DFT results

1. HfAuIn in I4/mmm: HSE06 mean density of states in a window of roughly ±0.2 eV centred on EF 0.210 states/eV per atom
2. W2IrPt(110) slab in P4/mmm, 7.7 Å thick: r2SCAN+rVV10+SOC calculated energy gap 0.00 eV
3. AgCu4Sn in F-43m, cadmium incorporated on the tin sublattice (CdSn), 1/4 substitution: r2SCAN substitution energy 0.04 eV
4. BaLaCuO4 in I4mm, neutral oxygen vacancy (VO) (next to 1 Cu and 1 La), relative to the pure elements, supercell of 35 atoms: r2SCAN formation energy 2.05 eV
5. Mn2FeInN in P4/mmm, neutral indium vacancy (VIn), 30-atom supercell: r2SCAN mean outward relaxation of the nearest neighbours around the defect -0.052 Å, greatest distance moved by any host atom 0.175 Å
6. KLi2Sb, (010) film, thickness ≈ 14 Å, indices referred to the ordered cell: HISS+SOC electron affinity (EA) 1.62 eV
7. ZrNbN2 in P63mc: r2SCAN+D3(BJ) mean density of states in a window of roughly ±0.4 eV centred on EF 0.385 states/eV per atom
8. NbAu2(10-10) slab in P6/mmm, 12.0 Å thick: HSEsol+SOC electron work function 5.48 eV
9. Ba5Ca(010) slab in Amm2, 4.3 Å thick: r2SCAN (remark: doubtful: the cells may differ in a second way, such as a distortion that only some of them made, so their differences needn't come from the stated change) surface energy 0.37 J/m2
10. Fe7PdB4 in Imma, middle one of the dopant pairs: HSE06 (remark: doubtful: it includes the strain energy of another functional's geometry) energy of the pair relative to the two isolated defects -0.144 eV
11. MgCuZn2Se4(100) slab in I-42m, 8.4 Å thick: PBEsol electron work function 3.81 eV
12. CaMnF6 in Fm-3m, (001) surface, 12.1 Å film: HSE06 ionization potential 10.53 eV
13. Pd4Ni4Sn3Ge in Cm: MACE-MPA-0 (machine-learned potential) bulk modulus K 119 GPa
14. CdNiF4, (010) film, thickness ≈ 10 Å, indexed as {110} in the underlying tetragonal cell: r2SCAN total magnetic moment per atom 0.33 μB per atom
15. KLi6BiO6 in R-3m, Si substituting for Bi, 1 in 4: HSE06 calculated widest gap in the density of states around EF 2.817 eV, calculated highest occupied to lowest unoccupied eigenvalue gap 0.825 eV, total spin moment ms of the cell 1 μB, highest spin magnetic moment among all atomic sites 0.144 μB
16. Ir5CoAl4, (110) film, ca. 8 Å thick, outermost cobalt exchanged for rhodium: r2SCAN mean density of states in a window of roughly ±0.2 eV centred on EF 0.594 states/eV per atom, spin polarization P close to the Fermi level -8.68 %, highest spin magnetic moment among all atomic sites 2.245 μB